{"formula": "oxygen at the coherent interface between Ir(111) and Ru(0001)", "case": "most stable solute site, one solute atom every 0.77 nm², 1:1 match of surface cells, rotated 0°, Ru strained 0.5% and 0.5% in-plane", "xc": "r2SCAN meta-GGA", "remark": "an idealized interface, with no sites tried inside the Ru", "solute-to-nearest-Ru distance for the O solute [Å]": 1.95, "Bader charge of solute O [e]": -0.85, "O solute Voronoi volume [Å³]": 13.2}
{"formula": "O at the (10-11)[1-210] symmetric tilt grain boundary in hcp Ru", "case": "most stable site, one solute atom per 0.66 nm²", "xc": "r2SCAN meta-GGA", "solute-to-nearest-Ru distance for the O solute [Å]": 1.92, "Bader charge of solute O [e]": -0.99, "O solute Voronoi volume [Å³]": 10.2}